compound & symmetry & functional & result \\
\hline
CrMn2SnN & P4/mmm & r²SCAN & interband ε2 (0.5 eV) 52; interband ε2 (0.75 eV) 47; interband ε2 (1 eV) 36; interband ε2 (1.25 eV) 22; interband ε2 (1.5 eV) 26; interband ε2 (2 eV) 21 \\
tetragonal VFe$_{2}$Pt & #123 & r²SCAN & interband ε2 (0.5 eV) 53; interband ε2 (0.75 eV) 24; interband ε2 (1 eV) 17; interband ε2 (1.25 eV) 27; interband ε2 (1.5 eV) 32; interband ε2 (2 eV) 43 \\
cubic La$_{2}$MgAl & #225 & r²SCAN & interband ε2 (3 eV) 11; interband ε2 (5 eV) 3.8 \\
orthorhombic CaPdGa$_{4}$ & #51 & r²SCAN & interband ε2 (3 eV) 14; interband ε2 (5 eV) 6.1 \\
hexagonal PaHBr$_{2}$ & #194 & r2SCAN+rVV10 & interband ε2 (0.5 eV) 8.9; interband ε2 (0.75 eV) 8.8; interband ε2 (1 eV) 14; interband ε2 (1.25 eV) 7.1; interband ε2 (1.5 eV) 2.2; interband ε2 (2 eV) 1.2 \\
cubic VRuIrGa & #216 & r²SCAN & interband ε2 (3 eV) 32; interband ε2 (5 eV) 11 \\
SrPdIn2 & Cmcm & r²SCAN & interband ε2 (3 eV) 12; interband ε2 (5 eV) 3.7 \\
tetragonal NbRu$_{2}$Cu & #123 & r²SCAN & interband ε2 (0.5 eV) 58; interband ε2 (0.75 eV) 51; interband ε2 (1 eV) 39; interband ε2 (1.25 eV) 35; interband ε2 (1.5 eV) 37; interband ε2 (2 eV) 41 \\
tetragonal Mg$_{3}$ZrRh$_{4}$ & #123 & r²SCAN & interband ε2 (3 eV) 11; interband ε2 (5 eV) 8.9 \\
monoclinic Ta$_{5}$Mo$_{2}$ & #12 & r²SCAN & interband ε2 (0.5 eV) 72; interband ε2 (0.75 eV) 47; interband ε2 (1 eV) 38; interband ε2 (1.25 eV) 30; interband ε2 (1.5 eV) 22; interband ε2 (2 eV) 19 \\
MgIr2Al3 & Cmmm & r²SCAN & interband ε2 (3 eV) 4.3; interband ε2 (5 eV) 8.2 \\
Sc3Zr2TiN6 & C2/m & r²SCAN & interband ε2 (0.5 eV) 28; interband ε2 (0.75 eV) 11; interband ε2 (1 eV) 9.2; interband ε2 (1.25 eV) 5.1; interband ε2 (1.5 eV) 3.5; interband ε2 (2 eV) 1.4 \\
hexagonal PdZn$_{15}$ & #187 & r²SCAN & interband ε2 (3 eV) 17; interband ε2 (5 eV) 3.2 \\
orthorhombic ordered Ba$_{0.5}$Ca$_{0.5}$Sn & #63 & r²SCAN & interband ε2 (0.5 eV) 13; interband ε2 (0.75 eV) 8.0; interband ε2 (1 eV) 6.3; interband ε2 (1.25 eV) 6.5; interband ε2 (1.5 eV) 12; interband ε2 (2 eV) 19 \\
tetragonal La$_{2}$Rh$_{4}$GaP$_{3}$ & #115 & r²SCAN & interband ε2 (0.5 eV) 52; interband ε2 (0.75 eV) 35; interband ε2 (1 eV) 28; interband ε2 (1.25 eV) 25; interband ε2 (1.5 eV) 19; interband ε2 (2 eV) 14 \\
trigonal ScRh$_{3}$Zn$_{2}$ & #164 & r²SCAN & interband ε2 (3 eV) 12; interband ε2 (5 eV) 9.8 \\
gamma-ZrNiH$_{3}$ & - & r²SCAN & interband ε2 (3 eV) 11; interband ε2 (5 eV) 8.5 \\
tetragonal TiPd$_{4}$Al$_{5}$ & #123 & r²SCAN & interband ε2 (0.5 eV) 95; interband ε2 (0.75 eV) 55; interband ε2 (1 eV) 28; interband ε2 (1.25 eV) 19; interband ε2 (1.5 eV) 17; interband ε2 (2 eV) 12 \\
La3Ag2In & P4/mmm & r²SCAN & interband ε2 (3 eV) 8.9; interband ε2 (5 eV) 5.4 \\
NiRhB & C2/m & r²SCAN & interband ε2 (3 eV) 13; interband ε2 (5 eV) 8.0 \\
monoclinic AgS$_{4}$ & #12 & r2SCAN+rVV10 & interband ε2 (0.5 eV) 7.7; interband ε2 (0.75 eV) 9.0; interband ε2 (1 eV) 10; interband ε2 (1.25 eV) 3.8; interband ε2 (1.5 eV) 2.5; interband ε2 (2 eV) 2.1 \\
rhombohedral Zr$_{3}$NbTe$_{8}$ & #166 & r2SCAN+rVV10 & interband ε2 (3 eV) 6.1; interband ε2 (5 eV) 9.2 \\
hexagonal Li$_{2}$IrSi$_{3}$ & #194 & r²SCAN & interband ε2 (3 eV) 19; interband ε2 (5 eV) 10 \\
tetragonal Mg$_{3}$Ni$_{4}$Al & #123 & r²SCAN & interband ε2 (3 eV) 9.2; interband ε2 (5 eV) 5.2 \\